First-principles data

| Compound | Symmetry | System | Theory | Remark | Result |
|---|---|---|---|---|---|
| amorphous In-Ga mixed oxide with a molar In-to-Ga ratio of 1:2 | - | Ga atom (bonded to 4 O; 3.70 Å from the defect) at an O vacancy with one H 4.3 Å away (charge +1; as H on metal; the missing O was bonded to 1 In and 2 Ga; the metals nearest to the vacant site are Ga at 1.9 Å, In at 2.0 Å, Ga at 2.3 Å, In at 2.9 Å and Ga at 3.5 Å) | HSE06 on r²SCAN geometries | such values missed their lab check; a learned potential made the glass | ⁷¹Ga quadrupolar coupling constant C_Q -14.8 MHz |
| cubic carbon | Fd-3m, No. 227 | substitutional Na dopant, total magnetization (μB): 1 for q = -2, 0 for q = -3 | r²SCAN + one-dimensional multiphonon theory with HSE06 coupling | an unsure charge correction; the carrier changes its orbital on the way; other routes probably dominate; the repulsion is overstated; such values missed their lab check badly, and real capture can be far faster | direct MPE electron capture cross section at room temperature (initial charge -2) 1.3e-21 cm² |
| short-circuited TaC(111)/Hf0.5Zr0.5O2(001)/TaC(111) capacitor with a polar Pca2_1 film and Ta-terminated electrodes | - | 8 cation planes thick, ordered alloy, rock-salt TaC strained to fit the film, abrupt single-domain model, polarization counted from cubic fluorite, polarized from bottom to top, with one O moved from the film's outermost layer into the electrode at the bottom interface, one per 79 Å², neutral cell | r²SCAN+rVV10 | not checked against measurements | shortest vacancy–Zr distance after geometry optimization 2.69 Å; shortest vacancy–Ta distance after geometry optimization 1.99 Å; shortest vacancy–O distance after geometry optimization 2.37 Å; shortest vacancy–Hf distance after geometry optimization 2.15 Å; shortest vacancy–C distance after geometry optimization 2.61 Å; distance of the migrated O to its nearest Ta in the relaxed structure 2.04 Å |
| Si dangling bond (Si_2O≡Si•) near the interface of the HfO2/SiO2 stack with Si(001) (model 2) | - | 0.5 Å into the Si from interface 1, the upper (001) face of Si against SiO2, total charge 0, reaction: Si• + H2O → Si-OH + H | HSE | one path at one site in one model; the released atom ends up bonded, not free; not checked against measurements | energy of the initial state with respect to the neutral dangling bond plus free H2O -0.15 eV; energy of the transition state with respect to the neutral dangling bond plus free H2O 0.28 eV; E_FS − E(DB⁰) − E(H2O, gas) -1.78 eV |
| cubic nickel disilicide | Fm-3m, No. 225 | randomly placed F atoms on Si sites, 9% of Si sites, equivalent to 5.8 per 100 total lattice sites | r²SCAN on PBEsol geometries | many defects may have changed form on relaxing; not fully relaxed | approximate percentage of the projected density of states at E_F on Ni atoms 67 %; approximate percentage of the projected density of states at E_F on Si atoms 30 %; approximate percentage of the projected density of states at E_F on F atoms 3 % |
| tetragonal iridium oxide | P42/mnm, No. 136 | Cl diffusing interstitially, Cl substitutional on an O site by kick-out in the ground state, highest saddle of [001] migration, Cl coordinated by 6 O + 6 Ir | r²SCAN | rough, from a coarse k-mesh | relaxation volume 8.1 Å³ |
| fluorinated rutile SnO2(110), with 9.3 F per nm² | - | reaction Sn(CH3)3* + F* → Sn vacancy + SnF(CH3)3(g) at a top Sn atom (originally bonded to 5 O and 1 F), 1.29 nm² cell | ωB97M-V//r²SCAN+rVV10 | not checked against measurements; a state may be metastable; sensitive to the slab's thickness | energy required for desorption of the etch product 2.52 eV |
| aqueous conversion of [Cr(C2H7NO)(C2H8NO)(OH)(H2O)2]³⁺ (octahedral, quartet, ligand bound by 2 alcohol OH and 1 amine N, protonated at amine N and coordinated alcohol O ×2) to [Cr(C2H7NO)2(H2O)4]³⁺ (octahedral, quartet, ligand bound by 2 amine N, protonated at alcohol O ×2) | - | balanced by liquid water; ligand, in any protonation state: ethanolamine | PBE0-D3(BJ)/SMD//B3LYP-D4 with no outer waters | not checked against measurements | standard Gibbs energy change (ΔG°, 25 °C) 23.3 kJ mol⁻¹ |
| β-phase Si3N4 (0001) surface functionalized with fluorine at 6.0 atoms/nm² and NH at 6.0 groups/nm² | - | etch step (*N)2SiF2 + H2O(g) → (*N)SiF2(OH) + *NH (H2O breaking the Si-N back bond; once the site has reacted with 1 HF; the site also has a dative bond to *NH2), 1.50 nm² slab model | HSE06-D3(BJ)//r²SCAN+rVV10 | not checked against measurements | pre-reaction adsorption energy (negative = favorable) -0.37 eV |
| monoclinic Al8Mo3 | C2/m, No. 12 | C–vacancy defect pair (C_i–V_Al), Al vacancy at the 4i site, nearest neighbor Mo at 2.55 Å, β = 101° | RPBE | not checked against measurements | formation energy above that of the most favorable C site, at the Al-rich extreme where the formation energy of a native defect falls to zero 0.94 eV; formation energy above that of the most favorable C site, at the Mo-rich extreme where the formation energy of a native defect falls to zero 0.05 eV; formation energy relative to the most stable C site, at the midpoint of the chemical potential range 0.50 eV |
| polar o-HfO2 with 12.5% of the cations replaced by Tm and 3.12% of the O sites left vacant as compensation | - | zero stress, single Hf28Tm4O62 SQS cell, homogeneous polarization switching with polar and spacer layers interchanged | r²SCAN | not checked against measurements | polarization switching barrier 50.0 meV per formula unit; energy difference between the reversed and initial states at fixed dopant positions 37.5 meV per formula unit; spontaneous polarisation along c, taken as half the switched charge 42.3 μC/cm2 |
| P63mc phase of InN incorporating 2.0×10²¹ Si atoms per cm³ in place of 6.25% of its In atoms | - | neutral dopants in a periodic supercell, undoped r2SCAN lattice parameters, without SOC | TASK on r²SCAN geometries | the same calculation in HSE06 missed its lab check | calculated shift in band-gap energy when the undoped host is given as many electrons, balanced by a uniform positive background charge -0.103 eV; upward shift of the absorption onset energy (pristine host, same electron density, uniform neutralising background) 2.265 eV; electron optical effective mass (undoped host, same electron concentration, jellium background) 0.525 mₑ; unscreened plasma energy ħω_p of the undoped host at the same electron density in jellium 2.29 eV |
| gas-phase ligand-exchange reaction NbHCl4 + BH3 → NbH2Cl3 + BH2Cl | - | - | collision-limit rate theory on CCSD(T)//ωB97X-D3(BJ) | not checked against measurements; no saddle was found, and the real rate may be far lower | log10 k_∞ at 100 °C (upper limit, k_∞ in cm³ molecule⁻¹ s⁻¹) -12.3; log10 k_∞ at 200 °C (upper limit, k_∞ in cm³ molecule⁻¹ s⁻¹) -11.3; log10 k_∞ at 300 °C (upper limit, k_∞ in cm³ molecule⁻¹ s⁻¹) -10.7; log10 k_∞ at 400 °C (upper limit, k_∞ in cm³ molecule⁻¹ s⁻¹) -10.3 |
| argutite (germanium dioxide) | - | vanadium replacing Ge, charge -1, spin 1, about D2h symmetry, nucleus: Ge with 6 O at 1.84 to 1.92 Å, 3.44 Å from the atom with the most spin, mean of 4 alike | PBEsol on HSE06 geometries | - | ⁷³Ge quadrupolar coupling constant 22.1 MHz; Voronoi atomic spin population ρ 0.005 electrons |
| O-substituted GaP (F-43m, 1.56% O occupancy on the P site, 3.9×10²⁰ cm⁻³) | - | neutral dopants in a periodic supercell, undoped r2SCAN lattice parameters, without SOC | TASK on r²SCAN geometries | not checked against measurements; one dopant per cell can't show mixed charge states | host-band free-carrier count per dopant 0.00 |
| Ge-substituted InSb (F-43m, 6.25% Ge occupancy on the Sb site, 9.0×10²⁰ cm⁻³) | - | without spin-orbit coupling, r2SCAN+rVV10 cell size and shape kept as before doping, periodically spaced neutral dopants | r²SCAN | not checked against measurements | number of mobile holes per impurity atom 1 |